Computed values

RbNaCd<sub>2</sub>Sb<sub>2</sub> (P-3m1, #164) by r2SCAN+rVV10 => average Bader volume per Rb atom 30.5 Å^3, average Bader volume per Na atom 9.3 Å^3, average Bader volume per Cd atom 26.4 Å^3, average Bader volume per Sb atom 45.0 Å^3
LaCuZn<sub>4</sub> (P-6m2, #187) by r²SCAN => average Bader volume per La atom 22.4 Å^3, average Bader volume per Cu atom 15.4 Å^3, average Bader volume per Zn atom 16.5 Å^3
LuCoGe (Pnma, #62) by r²SCAN => average Bader volume per Lu atom 14.4 Å^3, average Bader volume per Co atom 15.4 Å^3, average Bader volume per Ge atom 20.3 Å^3
TlCuZrS<sub>3</sub> (Cmcm, #63) by r²SCAN => average Bader volume per Tl atom 28.2 Å^3, average Bader volume per Cu atom 12.3 Å^3, average Bader volume per Zr atom 12.4 Å^3, average Bader volume per S atom 25.7 Å^3
Sc<sub>4</sub>Mg<sub>5</sub>Co<sub>2</sub> (P2/m, #10) by r²SCAN => average Bader volume per Sc atom 14.4 Å^3, average Bader volume per Mg atom 22.1 Å^3, average Bader volume per Co atom 32.6 Å^3
ZnBa2B2S6 (#12) by r²SCAN => average Bader volume per Ba atom 26.3 Å^3, average Bader volume per Zn atom 12.6 Å^3, average Bader volume per B atom 4.5 Å^3, average Bader volume per S atom 29.0 Å^3
MoMn2 (Fd-3m) by r²SCAN => average Bader volume per Mo atom 16.8 Å^3, average Bader volume per Mn atom 12.2 Å^3
TlCuSnCl<sub>6</sub> (P-31c, #163) by r2SCAN+rVV10 => average Bader volume per Tl atom 33.0 Å^3, average Bader volume per Cu atom 12.0 Å^3, average Bader volume per Sn atom 12.8 Å^3, average Bader volume per Cl atom 30.5 Å^3
SbO2 (Pnna) by r²SCAN => average Bader volume per Sb atom 13.2 Å^3, average Bader volume per O atom 13.1 Å^3
K<sub>2</sub>SrCdI<sub>6</sub> (R3, #146) by r2SCAN+rVV10 => average Bader volume per K atom 23.3 Å^3, average Bader volume per Sr atom 20.4 Å^3, average Bader volume per Cd atom 18.8 Å^3, average Bader volume per I atom 55.2 Å^3
C<sub>32</sub>H<sub>40</sub>N<sub>2</sub>O<sub>4</sub> (P1, #1) by r2SCAN+rVV10 => average Bader volume per C atom 8.6 Å^3, average Bader volume per H atom 6.3 Å^3, average Bader volume per O atom 16.9 Å^3, average Bader volume per N atom 13.6 Å^3
TaMo<sub>2</sub>B<sub>2</sub> (P4/mbm, #127) by r²SCAN => average Bader volume per Ta atom 12.9 Å^3, average Bader volume per Mo atom 13.4 Å^3, average Bader volume per B atom 9.5 Å^3
Ir<sub>3</sub>Si<sub>5</sub> (P2<sub>1</sub>/c, #14) by r²SCAN => average Bader volume per Ir atom 21.7 Å^3, average Bader volume per Si atom 10.6 Å^3
C<sub>10</sub>H<sub>9</sub>Cl<sub>2</sub>N<sub>3</sub>O<sub>5</sub> (P-1, #2) by r2SCAN+rVV10 => average Bader volume per C atom 8.0 Å^3, average Bader volume per H atom 3.2 Å^3, average Bader volume per O atom 16.5 Å^3, average Bader volume per N atom 14.2 Å^3, average Bader volume per Cl atom 27.5 Å^3
LiYGe<sub>2</sub>O<sub>6</sub> (C2/c, #15) by r²SCAN => average Bader volume per Li atom 3.4 Å^3, average Bader volume per Y atom 12.6 Å^3, average Bader volume per Ge atom 7.8 Å^3, average Bader volume per O atom 16.3 Å^3
Ti<sub>5</sub>TaSn<sub>2</sub> (P-4m2, #115) by r²SCAN => average Bader volume per Ti atom 13.7 Å^3, average Bader volume per Ta atom 23.0 Å^3, average Bader volume per Sn atom 27.2 Å^3
ordered Mg<sub>0.8</sub>Cd<sub>0.2</sub>Se (P3m1, #156) by r2SCAN+rVV10 => average Bader volume per Mg atom 6.8 Å^3, average Bader volume per Cd atom 21.6 Å^3, average Bader volume per Se atom 43.3 Å^3
Zr<sub>2</sub>Ir<sub>2</sub>Sn (P4/mbm, #127) by r²SCAN => average Bader volume per Zr atom 12.9 Å^3, average Bader volume per Ir atom 23.0 Å^3, average Bader volume per Sn atom 23.1 Å^3
Mg<sub>3</sub>Sb (Pm-3m, #221) by r²SCAN => average Bader volume per Mg atom 12.5 Å^3, average Bader volume per Sb atom 51.8 Å^3
Gd<sub>2</sub>SCl<sub>4</sub> (C2/c, #15) by r²SCAN => average Bader volume per Gd atom 16.2 Å^3, average Bader volume per S atom 26.1 Å^3, average Bader volume per Cl atom 27.2 Å^3
Na5I4Cl (I4/mmm) by r2SCAN+rVV10 => average Bader volume per Na atom 10.1 Å^3, average Bader volume per I atom 53.9 Å^3, average Bader volume per Cl atom 42.0 Å^3
SrCaAu<sub>2</sub>As<sub>2</sub> (P-3m1, #164) by r²SCAN => average Bader volume per Sr atom 18.9 Å^3, average Bader volume per Ca atom 13.8 Å^3, average Bader volume per Au atom 27.4 Å^3, average Bader volume per As atom 26.8 Å^3
Ag<sub>2</sub>HgSiSe<sub>2</sub>S<sub>2</sub> (C2, #5) by r²SCAN => average Bader volume per Ag atom 22.3 Å^3, average Bader volume per Hg atom 25.8 Å^3, average Bader volume per Si atom 7.4 Å^3, average Bader volume per Se atom 30.2 Å^3, average Bader volume per S atom 26.4 Å^3
La<sub>3</sub>Pd<sub>4</sub>In<sub>2</sub> (C2/m, #12) by r²SCAN => average Bader volume per La atom 23.3 Å^3, average Bader volume per Pd atom 24.0 Å^3, average Bader volume per In atom 24.3 Å^3
LiGdPt<sub>4</sub> (F-43m, #216) by r²SCAN => average Bader volume per Li atom 3.9 Å^3, average Bader volume per Gd atom 16.7 Å^3, average Bader volume per Pt atom 21.5 Å^3
Sc<sub>3</sub>Ni<sub>8</sub>Ge (R3m, #160) by r²SCAN => average Bader volume per Sc atom 10.4 Å^3, average Bader volume per Ni atom 13.6 Å^3, average Bader volume per Ge atom 17.2 Å^3
TaCuAu (P-6m2, #187) by r²SCAN => average Bader volume per Ta atom 14.3 Å^3, average Bader volume per Cu atom 12.8 Å^3, average Bader volume per Au atom 18.9 Å^3
C2H6ClNO4S2 (P21/c) by r2SCAN+rVV10 => average Bader volume per C atom 10.9 Å^3, average Bader volume per H atom 5.8 Å^3, average Bader volume per O atom 17.3 Å^3, average Bader volume per N atom 11.0 Å^3, average Bader volume per S atom 5.9 Å^3, average Bader volume per Cl atom 26.2 Å^3
LiPbUS4 (Imma) by r²SCAN => average Bader volume per Li atom 4.0 Å^3, average Bader volume per Pb atom 24.2 Å^3, average Bader volume per U atom 18.9 Å^3, average Bader volume per S atom 30.9 Å^3
Tl<sub>2</sub>Ag<sub>2</sub>ThS<sub>4</sub> (C2/m, #12) by r2SCAN+rVV10 => average Bader volume per Tl atom 29.6 Å^3, average Bader volume per Ag atom 18.4 Å^3, average Bader volume per Th atom 20.4 Å^3, average Bader volume per S atom 26.5 Å^3
TaNbVRu (P4mm, #99) by r²SCAN => average Bader volume per Ta atom 16.1 Å^3, average Bader volume per Nb atom 15.4 Å^3, average Bader volume per V atom 12.2 Å^3, average Bader volume per Ru atom 18.8 Å^3
Zr<sub>6</sub>MoRh<sub>5</sub> (Cmmm, #65) by r²SCAN => average Bader volume per Zr atom 13.7 Å^3, average Bader volume per Mo atom 21.3 Å^3, average Bader volume per Rh atom 21.9 Å^3